Calculated properties

CuSnO3 (copper metastannate) (Pmma, No. 51) by HSE06+D3(BJ) -> net spin moment 0.2 μ_B/atom